[DFT (r2SCAN)] tetragonal PbTiO3 (P4mm): magnetic moment = 0.00 Bohr magnetons per atom
[r2SCAN+rVV10] monoclinic Cu₂NbS₄Tl (P2, #3): magnetic moment = 0.00 Bohr magnetons per atom
[DFT (r2SCAN)] Nb5Cu4Si4 (I4/m): magnetic moment = 0.00 Bohr magnetons per atom
[DFT (r2SCAN)] ZrMoSb (Pnma): magnetic moment = 0.00 Bohr magnetons per atom
[r2SCAN+U+rVV10] monoclinic ClCoI (Cc, #9): magnetic moment = 0.00 Bohr magnetons per atom
[DFT (r2SCAN)] cubic cesium strontium chloride: magnetic moment = 0.00 Bohr magnetons per atom
[DFT (r2SCAN)] monoclinic Mn₅O₆ (C2/m, #12): magnetic moment = 0.45 Bohr magnetons per atom
[r2SCAN+U] monoclinic FeLaMoO₆ (P2₁/m, #11): magnetic moment = 0.00 Bohr magnetons per atom
[rev-vdW-DF2] rhombohedral bismuth oxide (Bi₂O₃) (R-3c, #167): magnetic moment = 0.00 Bohr magnetons per atom
[r2SCAN+rVV10] tetragonal FO₅RbSb₂ (I-4m2, #119): magnetic moment = 0.00 Bohr magnetons per atom
[DFT (r2SCAN)] Ba2AuP (R-3m): magnetic moment = 0.00 Bohr magnetons per atom
[DFT (PBE)] hexagonal BaVSe3 (P63/mmc): magnetic moment = 0.19 Bohr magnetons per atom
[r2SCAN+rVV10] triclinic Ag₃AuTe₂ (P-1, #2): magnetic moment = 0.00 Bohr magnetons per atom
[DFT (r2SCAN)] orthorhombic Au₂Gd (Imma, #74): magnetic moment = 2.49 Bohr magnetons per atom
[hybrid DFT (HSE06)] tetragonal hafnium germanate (HfGeO₄) (I4₁/a, #88): magnetic moment = 0.00 Bohr magnetons per atom
[DFT (PBEsol)] trigonal CsFeO₅U (P-3m1, #164): magnetic moment = 0.00 Bohr magnetons per atom